Computed values

formula	system	method	remark	result
isolated Sb⁰–Xe⁰ atom pair	lowest electronic state found, relative to the separate atoms	scalar-relativistic MP2	not checked against measurements	interatomic potential at 2.4 Å 2.988 eV; interatomic potential at 2.6 Å 2.050 eV; interatomic potential at 2.8 Å 1.376 eV; interatomic potential at 3 Å 0.766 eV; interatomic potential at 3.25 Å 0.349 eV; interatomic potential at 3.5 Å 0.142 eV
an isolated pair of neutral Ar and Xe atoms	lowest electronic state found, relative to the separate atoms	scalar-relativistic r²SCAN	this method missed its lab check on noble gases' repulsion below 80 eV	interatomic potential at 0.25 Å 10014.3 eV; interatomic potential at 0.3 Å 6596.9 eV; interatomic potential at 0.35 Å 4451.3 eV; interatomic potential at 0.4 Å 3131.0 eV; interatomic potential at 0.45 Å 2284.7 eV; interatomic potential at 0.5 Å 1719.7 eV
isolated Zr⁰–Re⁰ atom pair	lowest electronic state found, relative to the separate atoms	scalar-relativistic CCSD(T)	not checked against measurements; lacks spin-orbit coupling, which matters here; less sure, as one determinant describes the pair poorly	interatomic potential at 2 Å -2.765 eV
an isolated pair of neutral Ru and Rh atoms	lowest electronic state found, relative to the separate atoms	scalar-relativistic ωB97M-V	not checked against measurements	interatomic potential at 0.7 Å 945.6 eV; interatomic potential at 0.8 Å 544.1 eV; interatomic potential at 0.9 Å 316.9 eV; interatomic potential at 1 Å 188.0 eV; interatomic potential at 1.1 Å 112.2 eV; interatomic potential at 1.2 Å 66.52 eV
isolated Ni⁰–Br⁰ atom pair	lowest electronic state found, relative to the separate atoms	scalar-relativistic CCSD(T)	not checked against measurements	interatomic potential at 0.4 Å 2996.8 eV; interatomic potential at 0.45 Å 2133.8 eV; interatomic potential at 0.5 Å 1564.0 eV; interatomic potential at 0.6 Å 867.9 eV; interatomic potential at 0.7 Å 505.1 eV; interatomic potential at 0.8 Å 291.1 eV
isolated Rh⁰–Lu⁰ atom pair	lowest electronic state found, relative to the separate atoms	scalar-relativistic r²SCAN	not checked against measurements	interatomic potential at 1.4 Å 23.81 eV; interatomic potential at 1.5 Å 11.91 eV; interatomic potential at 1.6 Å 4.572 eV; interatomic potential at 1.8 Å -2.463 eV; interatomic potential at 2 Å -4.597 eV
isolated Cu⁰–La⁰ atom pair	lowest electronic state found, relative to the separate atoms	scalar-relativistic MP2	not checked against measurements; less sure, as one determinant describes the pair poorly	interatomic potential at 2 Å 0.333 eV
an isolated pair of neutral C and F atoms	lowest electronic state found, relative to the separate atoms	scalar-relativistic CCSD(T)	not checked against measurements	interatomic potential at 0.6 Å 73.42 eV; interatomic potential at 0.7 Å 34.14 eV; interatomic potential at 0.8 Å 13.97 eV; interatomic potential at 0.9 Å 3.314 eV; interatomic potential at 1 Å -2.013 eV; interatomic potential at 1.1 Å -4.475 eV
an isolated pair of neutral Os and Bi atoms	lowest electronic state found, relative to the separate atoms	scalar-relativistic r²SCAN	not checked against measurements; lacks spin-orbit coupling, which matters here	interatomic potential at 1.2 Å 157.4 eV; interatomic potential at 1.3 Å 102.9 eV; interatomic potential at 1.4 Å 67.06 eV; interatomic potential at 1.5 Å 43.22 eV; interatomic potential at 1.6 Å 27.63 eV; interatomic potential at 1.8 Å 9.148 eV
isolated Co⁰–Mo⁰ atom pair	lowest electronic state found, relative to the separate atoms	scalar-relativistic r²SCAN	not checked against measurements	interatomic potential at 0.6 Å 995.3 eV; interatomic potential at 0.7 Å 533.7 eV; interatomic potential at 0.8 Å 296.4 eV
an isolated pair of neutral C and Nb atoms	lowest electronic state found, relative to the separate atoms	scalar-relativistic LDA	not checked against measurements	interatomic potential at 0.4 Å 986.2 eV; interatomic potential at 0.45 Å 712.1 eV; interatomic potential at 0.5 Å 527.2 eV; interatomic potential at 0.6 Å 303.7 eV; interatomic potential at 0.7 Å 177.2 eV; interatomic potential at 0.8 Å 101.9 eV
isolated Al⁰–Ga⁰ atom pair	lowest electronic state found, relative to the separate atoms	scalar-relativistic CCSD(T)	not checked against measurements	interatomic potential at 0.2 Å 7703.6 eV; interatomic potential at 0.25 Å 4855.8 eV; interatomic potential at 0.3 Å 3176.0 eV; interatomic potential at 0.35 Å 2150.7 eV; interatomic potential at 0.4 Å 1497.6 eV; interatomic potential at 0.45 Å 1074.9 eV